Crystal, Space group, System, Method, net spin magnetization integrated over the cell [μ_B], Maximum atom-resolved spin moment [μ_B]
orthorhombic KGeH3 (germylpotassium), Pmn21, "neutral v(H) center (site 2 of 2), 40-site supercell", LDA, 1, 0.754